{"compound": "Y3Sc2Ge3 (yttrium scandium germanide)", "space_group": "P6_3/mcm", "method": "DFT (r2SCAN)", "field gradient Vzz (Y) [×10²¹ V/m²]": -3.98, "field gradient's asymmetry (Y)": 0.70, "field gradient Vzz (Sc) [×10²¹ V/m²]": -0.53, "field gradient's asymmetry (Sc)": 0.00, "quadrupole coupling size (Sc) [MHz]": 2.81, "highest NQR line (Sc) [MHz]": 0.602}
{"compound": "C12H20N2O2S", "space_group": "P2_1", "method": "r2SCAN+rVV10", "field gradient Vzz (S) [×10²¹ V/m²]": 18.7, "field gradient's asymmetry (S)": 0.13, "quadrupole coupling size (S) [MHz]": 31.4, "highest NQR line (S) [MHz]": 15.7}
{"compound": "Sr2CaPd4In3", "space_group": "P-4m2", "method": "DFT (r2SCAN)", "field gradient Vzz (Sr) [×10²¹ V/m²]": 1.22, "field gradient's asymmetry (Sr)": 0.89, "quadrupole coupling size (Sr) [MHz]": 9.01, "highest NQR line (Sr) [MHz]": 1.40, "field gradient Vzz (Ca) [×10²¹ V/m²]": 3.00, "field gradient's asymmetry (Ca)": 0.00}
{"compound": "BaMg3Ni", "space_group": "Pm-3m", "method": "DFT (r2SCAN)", "field gradient Vzz (Ba) [×10²¹ V/m²]": 0.00, "field gradient Vzz (Mg) [×10²¹ V/m²]": -2.93, "field gradient's asymmetry (Mg)": 0.00, "quadrupole coupling size (Mg) [MHz]": 14.1, "highest NQR line (Mg) [MHz]": 4.23, "field gradient Vzz (Ni) [×10²¹ V/m²]": 0.00}